1. ordered CdSe0.5Te0.5 (P3m1, #156), Bi_Te center, 1-in-9 replacement: DFT-PBE (remark: doubtful: the moment doesn't fit the electron count, so bands are partly filled on this k-mesh) net magnetic moment of the simulation cell (spin only) 0.529 μ_B, max. atomic spin moment m_s 0.098 μ_B
2. A15 Nb3Al: DFT (r2SCAN) mean density of states in a window of roughly ±0.4 eV centred on E_F 1.229 states/eV per atom
3. Au2PdSn3 (P-3m1, #164), Zn_Pd center, Zn doping level: 25%: DFT (r2SCAN) mean density of states in a window of roughly ±0.4 eV centred on E_F 0.361 states/eV per atom
4. Co3NiB2 (Fmm2, #42), (110) facet, film thickness 7.2 Å: SevenNet-0 (machine-learned potential) surface energy 2.09 J m-2